Calculated properties

We ran r2SCAN+U on a learned potential's paths on O vacancy diffusion in 2H-BaNiO3 (ion charge: -2, path: the easiest that leads in all three directions) and found that its 3D migration barrier is 2.22 eV.